Computed values

Formula & Space group & Method & Shear modulus [GPa] & Young's modulus [GPa] \\
\hline
ZnPd(BO$_3$)$_2$ & P2$_1$/c & r2SCAN+rVV10 & 88 & 228 \\